Computed values

Within PET-MAD-S 1.6 (machine-learned potential), La2AsSe in P4/mmm is found to have a volume of 28.9 Å³ per atom. A neutral Pd vacancy (site 1 of 2) in CaYPd6 in P-6m2 (24-atom cell) was studied in r2SCAN meta-GGA, where its mean outward shift of the defect site's first shell of neighbours equals -0.011 Å and its largest shift of a host atom equals 0.098 Å. Within GGA-PBEsol, the (110) surface of HfZrSi2 in P4/mmm (13.3 Å film) is found to have a work function of 4.54 eV. Within MS0, TaW4Mo in P-3m1 (remark: doubtful: it includes the strain energy of another functional's geometry) is found to have a formation energy of -0.08 eV per atom. InGaNSb in Pmn21 was studied in r2SCAN-L, where its density of states within about 0.4 eV of the Fermi level equals 0.161 states/eV per atom. The (110) surface of In2Ti2O7 in C2/m (5.2 Å film) was studied in HSE06 hybrid DFT, where its ionization energy equals 8.14 eV. The point defect V_La^{0} in La2Ag4InGa3 in P-4m2 (30-atom cell) was studied in GGA-PBEsol, where its density of states within about 0.4 eV of the Fermi level equals 0.572 states/eV per atom. a (0001)-oriented MoPt3Ni3 surface in P63/m (4.3 Å film) was studied in SevenNet-l3i5 (machine-learned potential), where its surface energy equals 1.47 J/m².